DFT results

## α-quartz SiO₂ (P3₂21, no. 154), Pb-for-Si substitution (Pb_Si), M_tot = 1 μ_B at q = -1, M_tot = 0 μ_B at q = -2
DD-r2SCAN results
remark: such values missed their lab check
ΔE_rel at q = -1, initial geometry q = -2: 2.16 eV
ΔE_rel at q = -2, initial geometry q = -1: 1.93 eV

## m-HfO₂, Mo-for-Hf substitution (Mo_Hf), M_tot = 2 μ_B at q = -2, M_tot = 1 μ_B at q = -3
HSE results
remark: one charge is never the lowest (negative U); from an extrapolated curve; such values missed their lab check
ΔE_rel at q = -3, initial geometry q = -2: 1.22 eV
HR factor, q = -3, starting at the q = -2 geometry: 40

## beta-Si3N4 (P63/m), B on Si's site next to interstitial H, net spin 0 μB at charge 0 and 1 μB at charge -1, in a metastable form at charge 0
HSE results
remark: a lower electronic state was found; one charge is never the lowest (negative U); from an extrapolated curve; such values missed their lab check
ΔE_rel at q = -1, initial geometry q = 0: 2.27 eV

## 4H-SiC (P6₃mc, no. 186), vacancy–vacancy complex (V_C–V_C), at the h site of C and the k site of C, spin moment 0 μB in charge state +2 and 1 μB in charge state +1
HISS results
remark: such values missed their lab check
ΔE_rel at q = +2, initial geometry q = +1: 0.60 eV
HR factor, q = +2, starting at the q = +1 geometry: 13
effective vibrational energy ħΩ of the charge +2 state along the +2/+1 configuration coordinate: 42 meV
ΔE_rel at q = +1, initial geometry q = +2: 0.61 eV
HR factor, q = +1, starting at the q = +2 geometry: 12
effective vibrational energy ħΩ of the charge +1 state along the +2/+1 configuration coordinate: 44 meV

## wurtzite GaN, As-for-Ga substitution (As_Ga), M_tot = 1 μ_B at q = +1, M_tot = 0 μ_B at q = 0
HISS results
remark: one charge is never the lowest (negative U); such values missed their lab check
ΔE_rel at q = +1, initial geometry q = 0: 1.41 eV
HR factor, q = +1, starting at the q = 0 geometry: 39
effective vibrational energy ħΩ of the charge +1 state along the +1/0 configuration coordinate: 34 meV
ΔE_rel at q = 0, initial geometry q = +1: 1.17 eV
HR factor, q = 0, starting at the q = +1 geometry: 29
effective vibrational energy ħΩ of the charge 0 state along the +1/0 configuration coordinate: 37 meV

## diamond cubic Si (Fd3̄m, no. 227), vacancy–O complex (V_Si–Oᵢ), M_tot = 1 μ_B at q = +1, M_tot = 0 μ_B at q = 0
HISS results
remark: a lower electronic state was found; such values missed their lab check
ΔE_rel at q = 0, initial geometry q = +1: 0.36 eV